Calculations on Ca$_{2}$Pd$_{3}$Si [R$\bar{3}$m] with DFT (r2SCAN) yield a volume per atom of 18.2 Å^3/atom.